the TS of the protolysis In(CH3)F2(g) + HF(g) → InF3(g) + CH4(g) (on the singlet potential energy surface) was studied in ωB97X-D3(BJ), where its absolute value of the imaginary frequency equals 1212 cm⁻¹ and its sum of Hirshfeld charges on the atoms of the first reactant equals 0.13 e.